We ran GGA-PBEsol on PtNiGeSi (Pmc2_1) (+1% biaxial strain in (001), no Poisson relaxation) and found that its density of states within about 0.2 eV of the Fermi energy is 0.269 states/eV per atom, its E_strain is 3.117 meV per atom and its half-trace of the in-plane stress tensor (compression negative) is 3.510 GPa.